Within a collision-limit estimate on ωB97M-V//PBE0-D3(BJ), the gas-phase reaction Zr(NH2)2(NMe2)2 → Zr(NH2)2(NMe2) + NMe2 (remark: not checked against measurements) is found to have an upper-limit estimate of log10(k∞ / s⁻¹) at T = 200 °C of -20.7, an upper-limit estimate of log10(k∞ / s⁻¹) at T = 300 °C of -13.8 and an upper-limit estimate of log10(k∞ / s⁻¹) at T = 400 °C of -8.9.
Within a collision-limit estimate on PBE0-D3(BJ), the gas-phase reaction [GaMe2(NEtMe)]2 → 2 GaMe2(NEtMe) (remark: not checked against measurements) is found to have an upper-limit estimate of log10(k∞ / s⁻¹) at T = 200 °C of 1.7, an upper-limit estimate of log10(k∞ / s⁻¹) at T = 300 °C of 5.0 and an upper-limit estimate of log10(k∞ / s⁻¹) at T = 400 °C of 7.3.
the gas-phase reaction MnCp(CO)2(CNMe) → MnCp(CO)(CNMe) + CO (CNMe: methyl isocyanide) was studied in a collision-limit estimate on r2SCAN-D4//PBE0-D3(BJ) (remark: not checked against measurements), where its upper-limit estimate of log10(k∞ / s⁻¹) at T = 200 °C equals -5.7, its upper-limit estimate of log10(k∞ / s⁻¹) at T = 300 °C equals -1.2 and its upper-limit estimate of log10(k∞ / s⁻¹) at T = 400 °C equals 1.9.
the gas-phase reaction Ti(NMe2)3 → Ti(NMe2)2 + NMe2 was studied in a collision-limit estimate on ωB97M-V//PBE0-D3(BJ) (remark: not checked against measurements), where its upper-limit estimate of log10(k∞ / s⁻¹) at T = 200 °C equals -18.4, its upper-limit estimate of log10(k∞ / s⁻¹) at T = 300 °C equals -11.7 and its upper-limit estimate of log10(k∞ / s⁻¹) at T = 400 °C equals -7.1.
the gas-phase reaction [Ag(OMe)]2 → 2 Ag(OMe) was studied in a collision-limit estimate on CCSD(T)//PBE0-D3(BJ) (remark: not checked against measurements), where its upper-limit estimate of log10(k∞ / s⁻¹) at T = 200 °C equals -1.5, its upper-limit estimate of log10(k∞ / s⁻¹) at T = 300 °C equals 1.9 and its upper-limit estimate of log10(k∞ / s⁻¹) at T = 400 °C equals 4.3.
Within a collision-limit estimate on ωB97M(2)//PBE0-D3(BJ), the gas-phase reaction [Mo(OEt)5]2 → 2 Mo(OEt)5 (remark: not checked against measurements; a ground state's spin is unsure) is found to have an upper-limit estimate of log10(k∞ / s⁻¹) at T = 200 °C of 6.3, an upper-limit estimate of log10(k∞ / s⁻¹) at T = 300 °C of 8.9 and an upper-limit estimate of log10(k∞ / s⁻¹) at T = 400 °C of 10.8.
Within a collision-limit estimate on ωB97M-V//PBE0-D3(BJ), the gas-phase reaction Sn(OiPr)4 → Sn(OiPr)3 + OiPr (remark: not checked against measurements) is found to have an upper-limit estimate of log10(k∞ / s⁻¹) at T = 200 °C of -15.0, an upper-limit estimate of log10(k∞ / s⁻¹) at T = 300 °C of -8.7 and an upper-limit estimate of log10(k∞ / s⁻¹) at T = 400 °C of -4.3.
the gas-phase reaction HfI → Hf + I was studied in a collision-limit estimate on ωB97M(2)//PBE0-D3(BJ) (remark: not checked against measurements; spin-orbit coupling is treated only roughly), where its upper-limit estimate of log10(k∞ / s⁻¹) at T = 200 °C equals -19.8, its upper-limit estimate of log10(k∞ / s⁻¹) at T = 300 °C equals -13.8 and its upper-limit estimate of log10(k∞ / s⁻¹) at T = 400 °C equals -9.6.
Within a collision-limit estimate on r2SCAN-D4//PBE0-D3(BJ), the gas-phase reaction GeMe3(NHtBu) → GeMe3 + NHtBu (remark: not checked against measurements) is found to have an upper-limit estimate of log10(k∞ / s⁻¹) at T = 200 °C of -14.9, an upper-limit estimate of log10(k∞ / s⁻¹) at T = 300 °C of -8.8 and an upper-limit estimate of log10(k∞ / s⁻¹) at T = 400 °C of -4.6.
Within a collision-limit estimate on CCSD(T)//PBE0-D3(BJ), the gas-phase reaction GaMe2(OH) → GaMe2 + OH (remark: not checked against measurements) is found to have an upper-limit estimate of log10(k∞ / s⁻¹) at T = 200 °C of -33.3, an upper-limit estimate of log10(k∞ / s⁻¹) at T = 300 °C of -24.4 and an upper-limit estimate of log10(k∞ / s⁻¹) at T = 400 °C of -18.2.
the gas-phase reaction [ZnCl(NMe2)]2 → 2 ZnCl(NMe2) was studied in a collision-limit estimate on r2SCAN-D4//PBE0-D3(BJ) (remark: not checked against measurements), where its upper-limit estimate of log10(k∞ / s⁻¹) at T = 200 °C equals 0.7, its upper-limit estimate of log10(k∞ / s⁻¹) at T = 300 °C equals 4.0 and its upper-limit estimate of log10(k∞ / s⁻¹) at T = 400 °C equals 6.2.
the gas-phase reaction Fe(C2Me2)(CO)4 → Fe(C2Me2)(CO)3 + CO (C2Me2: 2-butyne) was studied in a collision-limit estimate on ωB97M-V//PBE0-D3(BJ) (remark: not checked against measurements; at the collision or kT/h limit), where its upper-limit estimate of log10(k∞ / s⁻¹) at T = 400 °C equals 13.1.
the gas-phase reaction Nb(vinyl)Cl4 → NbCl4 + vinyl was studied in a collision-limit estimate on PBE0-D3(BJ) (remark: not checked against measurements), where its upper-limit estimate of log10(k∞ / s⁻¹) at T = 200 °C equals -2.3, its upper-limit estimate of log10(k∞ / s⁻¹) at T = 300 °C equals 1.3 and its upper-limit estimate of log10(k∞ / s⁻¹) at T = 400 °C equals 3.9.
Within a collision-limit estimate on ωB97M(2)//PBE0-D3(BJ), the gas-phase reaction AsH2(NH2) → AsH2 + NH2 (remark: not checked against measurements) is found to have an upper-limit estimate of log10(k∞ / s⁻¹) at T = 200 °C of -12.6, an upper-limit estimate of log10(k∞ / s⁻¹) at T = 300 °C of -7.4 and an upper-limit estimate of log10(k∞ / s⁻¹) at T = 400 °C of -3.7.
Within a collision-limit estimate on PBE0-D3(BJ), the gas-phase reaction GeCl3(NHEt) → GeCl3 + NHEt (remark: not checked against measurements) is found to have an upper-limit estimate of log10(k∞ / s⁻¹) at T = 200 °C of -14.8, an upper-limit estimate of log10(k∞ / s⁻¹) at T = 300 °C of -8.8 and an upper-limit estimate of log10(k∞ / s⁻¹) at T = 400 °C of -4.6.
the gas-phase reaction HfCp(OMe)3 → HfCp(OMe)2 + OMe was studied in a collision-limit estimate on CCSD(T)//PBE0-D3(BJ) (remark: not checked against measurements), where its upper-limit estimate of log10(k∞ / s⁻¹) at T = 200 °C equals -33.4, its upper-limit estimate of log10(k∞ / s⁻¹) at T = 300 °C equals -24.2 and its upper-limit estimate of log10(k∞ / s⁻¹) at T = 400 °C equals -17.7.
the gas-phase reaction IrCp(cod) → IrCp + cod (cod: 1,5-cyclooctadiene) was studied in a collision-limit estimate on ωB97M-V//PBE0-D3(BJ) (remark: not checked against measurements), where its upper-limit estimate of log10(k∞ / s⁻¹) at T = 200 °C equals -32.9, its upper-limit estimate of log10(k∞ / s⁻¹) at T = 300 °C equals -23.6 and its upper-limit estimate of log10(k∞ / s⁻¹) at T = 400 °C equals -17.0.
Within a collision-limit estimate on ωB97M-V//PBE0-D3(BJ), the gas-phase reaction GeBr → Ge + Br (remark: not checked against measurements) is found to have an upper-limit estimate of log10(k∞ / s⁻¹) at T = 200 °C of -21.5, an upper-limit estimate of log10(k∞ / s⁻¹) at T = 300 °C of -15.3 and an upper-limit estimate of log10(k∞ / s⁻¹) at T = 400 °C of -10.8.
Within a collision-limit estimate on CCSD(T)//PBE0-D3(BJ), the gas-phase reaction BMe2(acac) → BMe2 + acac (acac: acetylacetonato) (remark: not checked against measurements) is found to have an upper-limit estimate of log10(k∞ / s⁻¹) at T = 200 °C of -38.7, an upper-limit estimate of log10(k∞ / s⁻¹) at T = 300 °C of -28.2 and an upper-limit estimate of log10(k∞ / s⁻¹) at T = 400 °C of -20.8.
Within a collision-limit estimate on CCSD(T)//PBE0-D3(BJ), the gas-phase reaction AlCl2(NiPr2) → AlCl2 + NiPr2 (remark: not checked against measurements) is found to have an upper-limit estimate of log10(k∞ / s⁻¹) at T = 200 °C of -22.5, an upper-limit estimate of log10(k∞ / s⁻¹) at T = 300 °C of -15.1 and an upper-limit estimate of log10(k∞ / s⁻¹) at T = 400 °C of -9.8.
the gas-phase reaction AlMe2(NHEt) → AlMe2 + NHEt was studied in a collision-limit estimate on PBE0-D3(BJ) (remark: not checked against measurements), where its upper-limit estimate of log10(k∞ / s⁻¹) at T = 200 °C equals -25.7, its upper-limit estimate of log10(k∞ / s⁻¹) at T = 300 °C equals -17.9 and its upper-limit estimate of log10(k∞ / s⁻¹) at T = 400 °C equals -12.4.
the gas-phase reaction Si(NH2)(NMe2)3 → Si(NH2)(NMe2)2 + NMe2 was studied in a collision-limit estimate on CCSD(T)//PBE0-D3(BJ) (remark: not checked against measurements), where its upper-limit estimate of log10(k∞ / s⁻¹) at T = 200 °C equals -25.0, its upper-limit estimate of log10(k∞ / s⁻¹) at T = 300 °C equals -17.0 and its upper-limit estimate of log10(k∞ / s⁻¹) at T = 400 °C equals -11.4.
the gas-phase reaction SnCl2(NH2Me) → SnCl2 + MeNH2 was studied in a collision-limit estimate on PBE0-D3(BJ) (remark: not checked against measurements), where its upper-limit estimate of log10(k∞ / s⁻¹) at T = 200 °C equals 6.2, its upper-limit estimate of log10(k∞ / s⁻¹) at T = 300 °C equals 8.3 and its upper-limit estimate of log10(k∞ / s⁻¹) at T = 400 °C equals 9.7.
the gas-phase reaction PbEt3 → PbEt2 + Et was studied in a collision-limit estimate on PBE0-D3(BJ) (remark: not checked against measurements), where its upper-limit estimate of log10(k∞ / s⁻¹) at T = 200 °C equals 9.3, its upper-limit estimate of log10(k∞ / s⁻¹) at T = 300 °C equals 11.0 and its upper-limit estimate of log10(k∞ / s⁻¹) at T = 400 °C equals 12.3.